Simulation summary

YBCO (Ba2YCu3O7) / r²SCAN+rVV10 / density: 6.52 g/cm³ / energy relative to competing phases: 0 meV per atom / cohesive energy: 5.29 eV atom⁻¹ / DOS(E_F): 0.19 per eV per atom; vs observed: density = 6.3 g/cm³ (oxygen content 7-x)
Ca6MnO8Zn (P4/mmm, No. 123) / r²SCAN+U / maximum local moment m_max: 4.37 μ_B / saturation magnetic polarisation J_s: 0.00 T / energy by which FM order is favored over the best competing order: -14 meV per magnetic atom
ClGe2La3 (Immm, No. 71) / r2SCAN meta-GGA / density: 5.56 g/cm³ / energy relative to competing phases: -15 meV per atom / cohesive energy: 4.89 eV atom⁻¹ / DOS(E_F): 0.18 per eV per atom
Na2SiTe4Zn (I-42m, No. 121) / derived from AMSET without the carriers' screening of phonons (r²SCAN's bands fitted to HSE06's, with spin-orbit coupling), and from the phonons' Boltzmann equation (r²SCAN+rVV10) / maximum p-type thermoelectric figure of merit at 900 K (κ_L scaled from 300 K): 1.77